Simulation summary

- K6OSeS (P-3m1), 2 + 2 superlattice: GGA-PBEsol onset of strong absorption (10 per μm) 3.025 eV, reflectance at 589 nm 14.21 %, refractive index at 589 nm 2.200, extinction coefficient at 589 nm 0.134, refractive index at 193 nm 1.226, extinction coefficient at 193 nm 1.270